| crystal | space group | method | frequency of the most intense IR-active phonon [cm^-1] | integrated IR intensity (strongest peak) [km/mol] | summed IR intensity ΣI_IR [km/mol] | wavenumber of the highest-lying longitudinal polar phonon [cm^-1] |
|---|---|---|---|---|---|---|
| BaAgP | #194 | r2SCAN+rVV10 and r2SCAN | 215 | 790 | 1204 | 261 |
| ZnInAsTe | #160 | r2SCAN+rVV10 and r2SCAN | 223 | 280 | 680 | 244 |
| BaZr4(AsO4)6 | #148 | r²SCAN | 799 | 9173 | 35064 | 1027 |
| terbium niobate (TbNbO4) | #15 | r²SCAN | 587 | 1553 | 6460 | 843 |
| GaAlF6 | #148 | r²SCAN | 617 | 941 | 2588 | 750 |
| Ca2TaWO6 | #14 | r2SCAN+U and HSE06 | 554 | 1658 | 11268 | 717 |
| CdZnSe2 | P3m1 | r2SCAN+rVV10 and r2SCAN | 182 | 298 | 650 | 240 |
| Sr3FeO4F | #140 | r2SCAN+U and HSE06 | 609 | 1123 | 4928 | 709 |
| RbNa7Co2O6 | C2/m | r2SCAN and HSE06 | 584 | 1253 | 5772 | 697 |
| ZrSnO3 | #148 | r2SCAN+rVV10 and r2SCAN | 403 | 2331 | 6124 | 677 |
| La3CuO2S3 | Pnma | r²SCAN | 302 | 1045 | 6462 | 498 |
| CaBi2RuO6 | #5 | r2SCAN and HSE06 | 384 | 1564 | 9130 | 643 |
| PuH2CP2O6 | #12 | r2SCAN and HSE06 | 1067 | 2479 | 8877 | 3083 |
| InZr2(PO4)3 | #167 | r²SCAN | 999 | 10626 | 22460 | 1219 |
| potassium zirconate (K2ZrO3) | #62 | r²SCAN | 363 | 1403 | 3321 | 759 |
| 2H-cuprous ferrite | #194 | r2SCAN+U and HSE06 | 346 | 2020 | 2641 | 706 |
| BaZnMnTe3 | Cmcm | r2SCAN+rVV10 and PBEsol+U | 103 | 330 | 1151 | 197 |
| SrGa2As2 | #10 | r²SCAN | 143 | 179 | 1240 | 281 |
| Rb2Pd3S4 | #69 | r²SCAN | 293 | 164 | 638 | 313 |
| In2ThBr6 | #15 | r2SCAN+rVV10 and r2SCAN | 154 | 262 | 1320 | 192 |
| Lu6Ge4O17 | #13 | r²SCAN | 741 | 1678 | 18363 | 893 |
| Mg3ZnS4 | #215 | r²SCAN | 341 | 1201 | 2859 | 423 |
| Lu5Ru2O12 | #12 | r2SCAN and PBEsol+U | 330 | 2560 | 17547 | 798 |
| MgZn2WO6 | #146 | r²SCAN | 381 | 2504 | 9750 | 847 |